Calculated properties

With GGA-PBE, we obtain for face-centered cubic Li a density of states within about 0.4 eV of the Fermi level of 0.475 states/eV per atom and an energy relative to the bcc structure of -5.66 meV/atom.